r²SCAN run on m-hafnium dioxide, Si_Hf-v_O complex, on the O site with 3 Hf neighbours at a mean 2.08 Å, net spin 0 μB at charge 0 and 1 μB at charge -1 finished: configuration coordinate displacement ΔQ for the 0/-1 transition = 5.36 amu^½ Å, max. atomic displacement, 0/-1 = 0.62 Å
r2SCAN+rVV10 on rev-vdW-DF2 geometries run on bare Ag(111), ordered monolayer of the phosphonic acid C4H11O3P (R-PO(OH)2 → RPO3* + H2, R = butyl), 3.97 molecules per nm², 2 per cell (remark: not checked against measurements) finished: SAM formation energy per molecule vs the unfunctionalized surface and gas-phase precursor (negative if exothermic) = -0.31 eV, Φ_bare = 4.55 eV
PBEsol ΔSCF on r2SCAN+rVV10 geometries run on clean C54-TiSi2(001) slab, Ta atom (in F4Ta; bonded to 4 F, and to 2 Si of the surface) of reacted TaF5 (split into F4Ta (on Si and Ti) and F (on Ti)), coverage 0.64 per nm² (remark: not checked against measurements; the thin slab distorts; the surface is metastable, as it has a lower form; other products may be lower; less sure for a transition metal in a compound) finished: Ta 4f7/2 BE shift from Ta with 5 bonded F neighbors in TaF5 vapor (WF of the adsorbate-free surface added) = -7.20 eV
optB88-vdW//rev-vdW-DF2 run on reaction Ru(C6H6)(chd)* + O* → Ru(cyclo[CH2CHCHCHCHCH])(C6H6)* + OH* on Ru(10-11), chd: 1,3-cyclohexadiene (remark: this method puts whole depositions too far uphill; an adsorbate's ring lies on the surface, and has nearly left its metal) finished: Δ_rE for separately adsorbed species = -2.83 eV
r²SCAN run on InGaZnO4 in a low-density amorphous state at 5.53 g/cm³, O atom (bonded to 1 Ga and 2 Zn; 3.01 Å from the defect) at an O vacancy holding one H (charge -1; as H on metal; the missing O was bonded to 1 Ga and 2 Zn; nearest metals Zn at 1.2 Å, Zn at 1.8 Å, Ga at 1.9 Å, Zn at 3.3 Å and Ga at 3.8 Å) (remark: not checked against measurements; a learned potential made the glass; it may ionize in a larger cell; metals trap two of the electrons, and in HSE06 such forms are almost never as stable as charge +1; without the cell's charged background, about 0.2 eV higher per unit of positive charge; with the core hole its sign may differ) finished: O 1s BE shift (initial state only) vs. mean O BE of the defect-free film = -0.46 eV, initial-state O 1s core-level binding energy shift relative to the same atom in the defect-free structure = -0.01 eV
a collision-limit estimate on ωB97M-V//PBE0-D3(BJ) run on gas-phase reaction Y(OMe)3 → Y(OMe)2 + OMe (remark: not checked against measurements) finished: upper-limit estimate of log10(k_∞ / s⁻¹) at T = 200 °C = -32.6, upper-limit estimate of log10(k_∞ / s⁻¹) at T = 300 °C = -23.6, upper-limit estimate of log10(k_∞ / s⁻¹) at T = 400 °C = -17.4
HSE06 on r2SCAN geometries run on amorphous Ga-Zn oxide (Ga:Zn = 5:1), Ga atom (bonded to 4 O; 3.06 Å from the defect) at interstitial H (charge -1; as H on metal; nearest metals Zn at 1.6 Å, Ga at 1.7 Å, Ga at 3.0 Å, Ga at 3.1 Å and Ga at 3.6 Å) (remark: such values missed their lab check; a learned potential made the glass; usually not the lowest form at this charge; the sign means little, as η is near 1) finished: ⁷¹Ga quadrupolar coupling constant C_Q = 14.4 MHz
LAK on r2SCAN geometries run on amorphous In-Ga oxide (In:Ga = 3:1), O atom (bonded to 4 In; 3.56 Å from the defect) (the lower in coupling of 2 such) at an O vacancy (charge 0; the missing O was bonded to 2 In and 1 Ga; nearest metals In at 1.9 Å, In at 2.1 Å, Ga at 2.1 Å, In at 3.4 Å and In at 3.5 Å) (remark: such values missed their lab check; a learned potential made the glass; it may ionize in a larger cell) finished: electric quadrupole coupling constant C_Q of the O-17 nucleus = -2.27 MHz
binary-encounter-Bethe (BEB) theory on G0W0 levels//ωB97X-D3(BJ) run on gaseous Ta(SiH3)Cl4, name: tetrachloro(silyl)tantalum (remark: not checked against measurements) finished: total electron-impact ionization cross section at 70 eV = 22.7 Å², total electron-impact ionization cross section at 100 eV = 21.6 Å², total electron-impact ionization cross section at 200 eV = 16.5 Å², total electron-impact ionization cross section at 500 eV = 9.36 Å², total electron-impact ionization cross section at 1000 eV = 5.60 Å²
HSE06 on r2SCAN geometries run on amorphous Ga-Zn oxide (Ga:Zn = 1:2), O atom (bonded to 4 Zn; 2.61 Å from the defect) at interstitial H (charge -1; as H on metal; nearest metals Zn at 1.6 Å, Zn at 2.0 Å, Zn at 2.7 Å, Zn at 2.9 Å and Zn at 3.0 Å) (remark: such values missed their lab check; a learned potential made the glass; usually not the lowest form at this charge; includes a lasting rearrangement of the glass) finished: electric quadrupole coupling constant C_Q of the O-17 nucleus = 1.59 MHz
r2SCAN+rVV10 run on α-cristobalite SiO2(101) with 4.9 single silanols per nm², band of the O-H stretch of hydrogen-bonded OH bonded to Hf and Si (one mode per cell) at the reacting site after the step O-Hf(C5H5)(OH)2* + H2O → O-Hf(OH)3* + CpH (earlier: HfCp(NMe2)3 binds at O-H and loses NMe2 as HNMe2, then H2O replaces the grafted group's NMe2 with OH, releasing HNMe2 (twice)), 1.6 nm² cell (remark: such values missed their lab check in r2SCAN+rVV10; the product may have lower forms; rough for a hydrogen-bonded group) finished: Morse estimate of the anharmonic vibrational wave number = 3222 cm-1
LDA run on Sr,Nb co-doped antipolar orthorhombic Pbca HfO2 with 6.25% Sr and 12.5% Nb on the cation sites, stress-free, one quasi-random Hf26Nb4Sr2O64 cell (remark: not checked against measurements) finished: smallest pseudocubic lattice constant = 4.965 Å, second-longest pseudocubic lattice parameter = 5.019 Å, longest pseudocubic lattice constant = 5.193 Å
r2SCAN on HSE06 geometries run on HfSiO4 [I41/amd], Al on Si's site next to Si on Hf's site, charge 0, spin 1/2, about C1 symmetry, nucleus: O with 1 Si at 1.64 Å and 1 Hf at 2.12 Å, 2.18 Å from the atom with the most spin (remark: a lower, rearranged state exists) finished: ¹⁷O quadrupole coupling constant = 6.60 MHz, spin-up minus spin-down electron count in the atom's Voronoi cell = 0.429 electrons
transition-state theory with Eckart tunneling on ωB97M-V//ωB97X-D3(BJ) run on gas-phase oxidative addition of HF to Ru(dmbd)(CO)2 to give RuH(dmbd)F(CO)2, dmbd: 2,3-dimethylbutadiene (remark: this method missed its lab check on rates; part of the path wasn't followed, so the barrier may be higher; may be far slower at low pressure) finished: log10 of the bimolecular rate constant in cm³/(molecule·s) at 100 °C (high-pressure limit) = -23.3, log10 of the bimolecular rate constant in cm³/(molecule·s) at 200 °C (high-pressure limit) = -21.3, log10 of the bimolecular rate constant in cm³/(molecule·s) at 300 °C (high-pressure limit) = -19.8, log10 of the bimolecular rate constant in cm³/(molecule·s) at 400 °C (high-pressure limit) = -18.8
B3LYP-D4/C-PCM run on the first transition state in the aqueous cleavage of the Zn-O bond of Zn(OH)(H2O)2-OGa(OH)2(H2O) (a cluster model of an oxide of In, Ga, Zn or Sn, such as IGZO or ITO) by HF with H3O⁺, 3 further explicit waters, etchant at 1 mol/L, its parts already together, a path on which the metal first binds the new group; at this point: Zn-F forms finished: unsigned wavenumber of the imaginary mode = 92 cm-1
ωB97X-D3(BJ) run on gas-phase silylation Cu(iPr-amd) + SiHCl3 → Cu(SiCl3) + HiPr-amd, HiPr-amd: N,N'-diisopropylacetamidine, iPr-amd: N,N'-diisopropylacetamidinate finished: entropy of reaction at 298 K and 1 bar = 17.5 J/(mol K), vibrational zero-point term in Δ_rH = 9.1 kJ/mol